| Formula | Space group | Case | Theory | Remark | Result |
|---|---|---|---|---|---|
| Hg2CdO2(SO4) | P-1 | electrons | HSE06 + spin-orbit coupling | - | Seebeck coefficient (1e+18 cm⁻³ doping, 600 K) -494 μV/K; Seebeck coefficient (1e+19 cm⁻³ doping, 600 K) -299 μV/K; Seebeck coefficient (1e+20 cm⁻³ doping, 600 K) -125 μV/K |
| RhSbS | P213 | - | r²SCAN | without LO-TO splitting | highest optical phonon frequency at Γ 345 cm⁻¹ |
| NdHO | P4/nmm | - | r²SCAN | - | largest ωLO among the polar modes 1126 cm⁻¹ |
| SiSe2 | I4/mcm | holes | r²SCAN + spin-orbit coupling | - | peak τ-scaled power factor σS²/τ at room temperature 5.2 ×10¹⁰ W/(m K² s); peak τ-scaled power factor σS²/τ at 600 K 16 ×10¹⁰ W/(m K² s); peak τ-scaled power factor σS²/τ at 900 K 27 ×10¹⁰ W/(m K² s) |